tetragonal Hg₂NaSI (P4/mmm) by PET-OMAD-S (machine-learned potential) → formation enthalpy -0.41 eV atom⁻¹
Hf3CoNiSi3 (Cmc21) by optB88-vdW (remark: doubtful: it includes the strain energy of another functional's geometry) → formation enthalpy -0.79 eV atom⁻¹
Ta3Nb5 (Pmmm) by PET-OMat-S (machine-learned potential) → formation enthalpy 0.00 eV atom⁻¹
Pt2SSe2Te (Pm) by optB88-vdW (remark: doubtful: it relaxed to a cell whose proportions differ from the given one's by over 8%) → formation enthalpy -0.37 eV atom⁻¹